| crystal | system | theory | remark | quadrupole coupling C_Q of ⁷¹Ga [MHz] |
|---|---|---|---|---|
| low-density amorphous InGaZnO4 (4.75 g/cm³) | Ga atom (bonded to 4 O; 3.37 Å from the defect) at an O vacancy holding two H (charge +2; as one H on metal and a hydroxyl; the missing O was bonded to 2 In, 1 Ga and 1 Zn; nearest metals Ga at 1.9 Å, In at 2.2 Å, In at 2.6 Å, Zn at 2.6 Å and Zn at 3.5 Å) | HSE06 on r2SCAN geometries | such values missed their lab check; a learned potential made the glass | 14.7 |
| amorphous Ga2O3 | Ga atom (bonded to 4 O; 3.50 Å from the defect) at interstitial H (charge -1; as a hydroxyl; nearest metals Ga at 2.4 Å, Ga at 2.4 Å, Ga at 2.8 Å, Ga at 3.2 Å and Ga at 3.4 Å) | LAK on r2SCAN geometries | such values missed their lab check; a learned potential made the glass; metals trap two of the electrons, and in HSE06 such forms are almost never as stable as charge +1; includes a lasting rearrangement of the glass | 15.7 |